First-principles data

molecular O2 trapped interstitially in an amorphous In/Ga/Zn oxide, In:Ga:Zn = 2:1:1, at a site beside a void where it rests at charge 0 as a triplet O2 molecule, with O bonded to In at 2.43 Å, and O bonded to no metal, Fermi level at the conduction band minimum, against O2 gas by DD-PBE0 (remark: a learned potential made the glass; not checked against measurements, and a related check on crystals missed; without dispersion; one site in one model) -> formation energy (charge 0) 1.15 eV, formation energy (charge -1) -0.07 eV, formation energy (charge -2) -0.68 eV
Al(N(CH3)2) adsorbed on Mo(321) by rev-vdW-DF2 (remark: this method missed its lab check) -> formation energy (against Al(s), CH4(g), NH3(g) and H2(g)) -0.79 eV
interstitial O in amorphous InGaZnO4, at a site where it rests at charge 0 as a peroxide ion, with O bonded to Ga at 1.85 Å, In at 2.28 Å, In at 2.29 Å, and O bonded to Zn at 1.96 Å, In at 2.22 Å, Fermi level at the conduction band minimum, against ½O2 by DFT (r2SCAN) (remark: a learned potential made the glass; not checked against measurements, and a related check on crystals missed; one site in one model) -> formation energy (charge 0) 1.15 eV, formation energy (charge -2) -0.55 eV
MoO2(NH2) adsorbed on the Mo/N-terminated (001) surface of β-Mo2N by rev-vdW-DF2 (remark: this method missed its lab check) -> formation energy (against Mo(s), NH3(g), H2O(g) and H2(g)) -3.09 eV